When Ge2SeS3 (space group Cm, #8) is calculated with r2SCAN+rVV10, the percent change of axes for 1 percent of volume (a) is 0.39, the percent change of axes for 1 percent of volume (b) is 0.08 and the percent change of axes for 1 percent of volume (c) is 0.59.
We ran r2SCAN+U on CrSnO4 (space group C2/m, #12) (at 300 K) and found that its lattice thermal conductivity is 28 W/(m K), its isotopically pure lattice thermal conductivity is 29 W/(m K), its lattice thermal conductivity in 100 nm grains is 16 W/(m K), its lattice thermal diffusivity is 10 mm²/s, its isochoric heat capacity is 2.79 MJ/(m³ K) and its heat capacity weighted anharmonic linewidth percent of frequency is 1.2.
When CuMnGaS3 (space group Cm, #8) is calculated with r2SCAN and HSE06 (remark: signs depend on the cell's orientation), the piezoelectric stress coefficient (e31) is 0.04 C/m², the piezoelectric stress coefficient (e32) is -0.06 C/m², the piezoelectric stress coefficient (e33) is -0.16 C/m² and the piezoelectric stress coefficient (e35) is -0.09 C/m².
When ScGaTeO6 (space group P-31c, #163) (at 300 K) is calculated with DFT-r2SCAN, the frequency below which heat is carried (50%) is 80 cm-1 and the frequency below which heat is carried (90%) is 215 cm-1.